Ba-Rh-In-Ga compound BaRh2InGa (P4/nmm) / r2SCAN / absorptive part of the interband relative permittivity at 3 eV 8.8 / absorptive part of the interband relative permittivity at 5 eV 4.1
Sr-Ag-Al compound SrAg3Al2 (Cmcm) / r2SCAN / absorptive part of the interband relative permittivity at 3 eV 10 / absorptive part of the interband relative permittivity at 5 eV 4.4
yttrium bismuth sulfide (Y4BiS2) (Cmcm) / r²SCAN+rVV10 / absorptive part of the interband relative permittivity at 0.5 eV 49 / absorptive part of the interband relative permittivity at 0.75 eV 48 / absorptive part of the interband relative permittivity at 1 eV 29 / absorptive part of the interband relative permittivity at 1.25 eV 18 / absorptive part of the interband relative permittivity at 1.5 eV 14 / absorptive part of the interband relative permittivity at 2 eV 11
Ti-V-Pt compound Ti2VPt (P4_2/mmc) / r2SCAN / absorptive part of the interband relative permittivity at 0.5 eV 81 / absorptive part of the interband relative permittivity at 0.75 eV 50 / absorptive part of the interband relative permittivity at 1 eV 53 / absorptive part of the interband relative permittivity at 1.25 eV 52 / absorptive part of the interband relative permittivity at 1.5 eV 50 / absorptive part of the interband relative permittivity at 2 eV 26